Simulation summary

Task: estimate the CCSD(T)//ωB97X-D3(BJ) result for the gas-phase dissociative ionization e⁻ + Si(nBu)Cl2 → Si(nBu)Cl + Cl⁺ + 2 e⁻ (remark: not checked against measurements).
Answer: minimum energy thermochemically required for the reaction at 0 K 16.22 eV

Q: What does B2GP-PLYP-D3(BJ)//ωB97X-D3(BJ) give for the gas-phase dissociative ionization e⁻ + Co(CO)2(NO)(NCMe) → Co(CO)2(NCMe)⁺ + NO + 2 e⁻ (NCMe: acetonitrile) (remark: not checked against measurements)?
A: The minimum energy thermochemically required for the reaction at 0 K is 7.31 eV.

Task: estimate the PBE0-D3(BJ)//ωB97X-D3(BJ) result for the reaction AsCl2(SH)(g) + e⁻ → AsCl(SH)(g) + Cl⁻(g) (remark: not checked against measurements).
Answer: minimum energy thermochemically required for the reaction at 0 K -0.38 eV

Task: estimate the PBE0-D3(BJ)//ωB97X-D3(BJ) result for the gas-phase dissociative electron attachment e⁻ + Y(EtCp)2 → Y(EtCp)⁻ + EtCp (remark: not checked against measurements).
Answer: minimum energy thermochemically required for the reaction at 0 K 3.62 eV

Task: estimate the B2GP-PLYP-D3(BJ)//ωB97X-D3(BJ) result for the gas-phase dissociative electron attachment e⁻ + ZnCl(OPh) → ZnCl⁻ + OPh (remark: not checked against measurements; spin-contaminated).
Answer: minimum energy thermochemically required for the reaction at 0 K 0.99 eV

Q: What does r2SCAN-D4//ωB97X-D3(BJ) give for the gas-phase ion-pair formation e⁻ + InBr3(py) → InBr3⁻ + pyridine⁺ + e⁻ (py: pyridine) (remark: not checked against measurements)?
A: The minimum energy thermochemically required for the reaction at 0 K is 7.61 eV.

Q: What does CCSD(T)//ωB97X-D3(BJ) give for the gas-phase dissociative electron attachment e⁻ + SeH(tBu) → Se(tBu)⁻ + H (remark: not checked against measurements)?
A: The minimum energy thermochemically required for the reaction at 0 K is 1.30 eV.

Task: estimate the CCSD(T)//ωB97X-D3(BJ) result for the gas-phase ion-pair dissociation e⁻ + AlHFCl → AlHCl⁺ + F⁻ + e⁻ (remark: not checked against measurements).
Answer: minimum energy thermochemically required for the reaction at 0 K 10.85 eV

Task: estimate the PBE0-D3(BJ)//ωB97X-D3(BJ) result for the gas-phase ion-pair dissociation e⁻ + CoHF → CoF⁺ + H⁻ + e⁻ (remark: not checked against measurements).
Answer: minimum energy thermochemically required for the reaction at 0 K 10.94 eV

Q: What does CCSD(T)//ωB97X-D3(BJ) give for the gas-phase dissociative ionization e⁻ + SiMe3(NH2) → SiMe2(NH2) + CH3⁺ + 2 e⁻ (remark: not checked against measurements)?
A: The minimum energy thermochemically required for the reaction at 0 K is 13.70 eV.

Task: estimate the CCSD(T)//ωB97X-D3(BJ) result for dissociative electron ionisation of an isolated InCl2Br molecule giving neutral InClBr, Cl⁺ and 2 outgoing electrons (remark: not checked against measurements).
Answer: minimum energy thermochemically required for the reaction at 0 K 16.56 eV

Task: estimate the B2GP-PLYP-D3(BJ)//ωB97X-D3(BJ) result for the gas-phase DEA reaction RuClBr2 + e⁻ → RuClBr⁻ + Br (remark: not checked against measurements).
Answer: minimum energy thermochemically required for the reaction at 0 K -0.69 eV

Task: estimate the PBE0-D3(BJ)//ωB97X-D3(BJ) result for the gas-phase dissociative ionization e⁻ + SnCp(OH) → Sn(OH)⁺ + Cp + 2 e⁻ (remark: not checked against measurements).
Answer: minimum energy thermochemically required for the reaction at 0 K 9.41 eV

Task: estimate the B2GP-PLYP-D3(BJ)//ωB97X-D3(BJ) result for the gas-phase ion-pair formation e⁻ + Sb(NMe2)3 → Sb(NMe2)2⁺ + NMe2⁻ + e⁻ (remark: not checked against measurements).
Answer: minimum energy thermochemically required for the reaction at 0 K 7.78 eV

Q: What does r2SCAN-D4//ωB97X-D3(BJ) give for dissociative electron ionisation of an isolated RuO3F2 molecule giving neutral RuO2F2, O⁺ and 2 outgoing electrons (remark: not checked against measurements; the double hybrid and the other functionals disagree)?
A: The minimum energy thermochemically required for the reaction at 0 K is 16.45 eV.

Q: What does r2SCAN-D4//ωB97X-D3(BJ) give for e + BeCl → Be+ + Cl- + e (ion-pair production, gas phase) (remark: not checked against measurements)?
A: The minimum energy thermochemically required for the reaction at 0 K is 9.56 eV.

Q: What does CCSD(T)//ωB97X-D3(BJ) give for the process LiF(g) + e⁻ → Li⁺(g) + F(g) + 2e⁻ (remark: not checked against measurements)?
A: The minimum energy thermochemically required for the reaction at 0 K is 11.28 eV.

Q: What does r2SCAN-D4//ωB97X-D3(BJ) give for the gas-phase dissociative ionization e⁻ + AlMeCl2 → AlCl2 + CH3⁺ + 2 e⁻ (remark: not checked against measurements)?
A: The minimum energy thermochemically required for the reaction at 0 K is 13.44 eV.

Q: What does CCSD(T)//ωB97X-D3(BJ) give for the gas-phase ion-pair dissociation e⁻ + CHF2O → HCOF⁺ + F⁻ + e⁻ (parent molecule: difluoromethoxy radical) (remark: not checked against measurements)?
A: The minimum energy thermochemically required for the reaction at 0 K is 10.01 eV.

Task: estimate the B2GP-PLYP-D3(BJ)//ωB97X-D3(BJ) result for the gas-phase dissociative electron attachment e⁻ + LaCl2(NMe2) → LaCl(NMe2) + Cl⁻ (remark: not checked against measurements).
Answer: minimum energy thermochemically required for the reaction at 0 K 1.85 eV

Task: estimate the CCSD(T)//ωB97X-D3(BJ) result for the gas-phase ion-pair formation e⁻ + MoEt → Mo⁺ + C2H5⁻ + e⁻ (remark: not checked against measurements).
Answer: minimum energy thermochemically required for the reaction at 0 K 9.16 eV

Task: estimate the ωB97M-V//ωB97X-D3(BJ) result for the gas-phase DEA reaction SbCl5 + e⁻ → SbCl4⁻ + Cl (remark: not checked against measurements).
Answer: minimum energy thermochemically required for the reaction at 0 K -2.08 eV

Task: estimate the PBE0-D3(BJ)//ωB97X-D3(BJ) result for the gas-phase dissociative ionization e⁻ + HtBu-amd → CH3C(NH)NC(CH3)3 + tBu⁺ + 2 e⁻ (parent molecule: N,N'-di-tert-butylacetamidine).
Answer: minimum energy thermochemically required for the reaction at 0 K 9.85 eV

Q: What does r2SCAN-D4//ωB97X-D3(BJ) give for the gas-phase dissociative electron attachment e⁻ + AlMe2(NiPr2) → AlMe(NiPr2)⁻ + CH3 (remark: not checked against measurements)?
A: The minimum energy thermochemically required for the reaction at 0 K is 2.44 eV.